CdAlSbTe [#31] was studied in HSE06+D3, where its calculated minimum direct energy gap equals 2.06 eV, its calculated band gap with SOC equals 1.82 eV, its mass density equals 5.30 g/cc and its ΔE vs. competing phases equals 7 meV/atom. Within r2SCAN+U, Sr<sub>2</sub>MnSn<sub>2</sub>O<sub>8</sub> [#12] is found to have a formation enthalpy of -2.40 eV atom⁻¹. CaAlO(BO<sub>3</sub>) [#37] was studied in DFT-r2SCAN, where its shear modulus equals 30 GPa and its elastic modulus (E) equals 81 GPa. Within r2SCANh, La<sub>7</sub>InAl<sub>7</sub>TiO<sub>24</sub> [#1] (remark: the magnetic order is undecided) is found to have a net magnetic moment μ of 0.03 μB per atom. Within DFT-r2SCAN, La5W2O12 [C2/m] is found to have a formation enthalpy of -3.28 eV atom⁻¹. ScTi<sub>2</sub>O<sub>5</sub> [#9] was studied in r2SCAN+U, where its shear modulus equals 86 GPa and its elastic modulus (E) equals 224 GPa. Within DFT-r2SCAN, Ir3S8 [R-3] is found to have a shear modulus of 89 GPa and an elastic modulus (E) of 216 GPa. Within DFT-r2SCAN, LiMn<sub>3</sub>O<sub>6</sub> [#8] is found to have a bulk modulus B<sub>0</sub> of 138 GPa. Within RPBE, Pt<sub>5</sub>S<sub>4</sub> [#14] (remark: +1.44 eV on another face) is found to have a DFT-RPBE adsorption energy E<sub>ads</sub> of O of 1.75 eV. Sc<sub>2</sub>Mn<sub>3</sub>Si [#194] was studied in DFT-r2SCAN, where its elongation of the crystal's equilibrium form equals 1, its flatness of the minimum-surface-energy crystal shape equals 1.019, its surface area fraction of the dominant form on the equilibrium crystal shape equals 31 %, its area-weighted mean surface energy from the Wulff construction equals 1.65 J/m², its formation energy E<sub>f</sub> of 5 nm NPs equals -0.166 eV atom⁻¹ and its sphericity Ψ of the equilibrium particle shape equals 0.97. Within DFT-r2SCAN, GdAg3 [Pmmn] is found to have a largest atomic magnetic moment of 7.15 μ_B, a volume magnetization μ<sub>0M</sub> of 0.00 T, a Fermi-level spin polarization magnitude of 0.00 % and an energy by which FM order is favored over the best competing order of -14 meV per magnetic atom. Na on Be's site in Cd4BeTe5 [I-4] was studied in r2SCAN+rVV10, against HSE06's band edges, where its acceptor CTL w.r.t. VBM equals 0.27 eV and its deepest defect level measured from the nearest band edge equals 0.27 eV. A (101)-oriented surface of La<sub>2</sub>Ir<sub>2</sub>In [#15] was studied in DFT-r2SCAN, where its work function Φ equals 3.23 eV. Within r2SCAN+rVV10, Mo<sub>31</sub>SiS<sub>64</sub> [#187] is found to have a net magnetic moment μ of 0.00 μB per atom. chalcopyrite CdSnSb<sub>2</sub> was studied in r2SCAN+rVV10, where its mass density equals 5.71 g/cc, its ΔE vs. competing phases equals -6 meV/atom, its cohesive energy of the solid equals 2.63 eV atom⁻¹ and its Fermi-level density of states equals 0.00 per eV per atom. ZnV2O6 [C2/c] was studied in r2SCAN+U, where its formation enthalpy equals -2.21 eV atom⁻¹.